Computed values

crystal	symmetry	theory	formation energy [eV per atom]
Sc4InN5	R-3m	r2SCAN+rVV10	-1.79